First-principles data

compound; symmetry; system; theory; remark; result
ordered Hf0.5Zr0.5O2; No. 7; C at the O position next to Ta at the Hf position, polar orthorhombic phase, Hf and Zr in alternate (001) planes, charge 0, spin 1/2, on the O site with 2 Hf and 1 Zr at a mean 2.11 Å, about C1 symmetry, nucleus: Zr with 6 O at 2.04 to 2.30 Å and 1 C at 2.26 Å, 2.26 Å from the atom with the most spin; HSE; this charge is never the stable one; "net spin on the atom (in its Voronoi cell) 0.007 electrons; net s spin on the atom (in its PAW sphere) -0.001 electrons; net d spin on the atom (in its PAW sphere) 0.001 electrons; net f spin on the atom (in its PAW sphere) 0.001 electrons"
the Ti-terminated C49 TiSi2(010) / 7 atomic planes of Ta-terminated rock-salt TaN(111) / Ti-terminated C49 TiSi2(010) junction; -; listed from the bottom up, matched at 8:12:8 surface cells, strained by up to 2.9%, each crystal's close-packed rows turned from the last one's by 11° then 11°; r²SCAN; an idealized interface; "interlayer spacing (between the lower TiSi2 and the TaN) 2.25 Å; shortest Si-N distance (between the lower TiSi2 and the TaN) 3.31 Å; shortest Si-Ta distance (between the lower TiSi2 and the TaN) 2.61 Å; shortest Ti-N distance (between the lower TiSi2 and the TaN) 3.69 Å; shortest Ti-Ta distance (between the lower TiSi2 and the TaN) 2.67 Å"